crystal, symmetry, case, functional, remark, result
AlAg, P-6m2, -, DFT (PBEsol), -, DOS within ~0.2 eV of EF 0.247 states/eV per atom; average electron speed at the Fermi level 10.16 10⁵ m/s
CuAl2-type RhZr2, -, "(101) surface plane, 8.4 Å slab", r2SCAN+SOC, -, DOS within ~0.2 eV of EF 1.152 states/eV per atom
Rh, -, "(311) surface slab, about 11 Å thick, with platinum in place of the outermost rhodium", RPBE, -, DOS within ~0.2 eV of EF 1.373 states/eV per atom
rhombohedral Bi, R-3m, "(10-11) surface, 11.3 Å film", DFT (PBE), doubtful, DOS within ~0.2 eV of EF 0.196 states/eV per atom